DFT results

Quantum ESPRESSO (PBE, unrelaxed) predicts that YMg (B₂) evaluated at 0 on the Mg-richness scale has a mean surface energy of 0.958 J/m², a share of {100} facets of 39.3 % and a share of the leading facets of 58.7 %.

HSE06, with the vacuum from r²SCAN+rVV10 predicts that a (112)-oriented surface of β-HgCrO₄ has an ionisation energy by HSE06 at the most stable face of 7.73 eV and an electron affinity by HSE06 of 5.03 eV.

DFT-PBE gives NaW₂P₃ [P6₃/mmc] (no spin) a density of 7.99 g/cm³, a cohesive energy of 5.15 eV/atom and a states at Fermi level of 0.38 per eV per atom.

DFT (r2SCAN) gives LaCuTe₂ [P2₁/c] a density of 6.70 g/cm³, an energy above competing phases of 31 meV/atom and a cohesive energy of 4.28 eV/atom.

r²SCAN+rVV10 predicts that MnBrCl [Pmm2] has a largest atomic moment of 4.22 μB, a magnetisation of 0.00 T and a lead of parallel spins over the best other order of -78.5 meV per magnetic atom.

r²SCAN+rVV10 gives ψ-Au₃In₂ a volume of 20.8 Å³ per atom.

DFT (r2SCAN) predicts that ErTmIr₂ [Fm-3m] (remark: 4f moments left out; the magnetic order is undecided) has a largest atomic moment of 0.19 μB, a magnetisation of 0.00 T, a size of the spin polarisation at Fermi level of 0.0 % and a lead of parallel spins over the best other order of -3.5 meV per magnetic atom.

Measurements on CaMg(CO3)2 (R-3) find a formation enthalpy of -2328 kJ/mol, or -2.413 eV/atom (dolomite, 298 K). r²SCAN+rVV10 predicts that dolomite CaMg(CO3)2 [R-3] has a formation energy of -2.37 eV per atom.